DFT results

1. breaking of the In–O bond in the In2O3 model compound In(OH)2(H2O)-OIn(OH)2(H2O) by the HO2⁻ ion (its O–O bond remaining unbroken) under aqueous conditions, 3 additional explicit water molecules, 1 M etchant, pathway in which the metal first binds the incoming group: PBE0-D3(BJ)/SMD//B3LYP-D4 (remark: this method missed its lab check; in ωB97M-V/SMD it lies below a neighboring minimum, so is no barrier from that side; includes the metal's uptake of water; the metal may hold too few waters; forms with a further bridge, which can be much lower, were left out) G(TS2) − G(separated reactants) for H transfer at 25 °C -61.2 kJ/mol